First-principles data

Compound; Symmetry; Functional; HSE06 ΔE_ads(F) [eV]
ZrZnO3(0001) slab; R-3; the study of adsorption in HSE06 (starting from r2SCAN's structures); 2.48